First-principles data

With r2SCAN+rVV10, we obtain for monoclinic HfTiSe3S (C2, No. 5) an enthalpy of formation of -1.49 eV atom⁻¹. With HSEsol, we obtain for monoclinic Rb2HfCl2I4 (C2/m, No. 12) (+1% [100] uniaxial strain) a cell volume per atom of 37.3 Å^3/atom.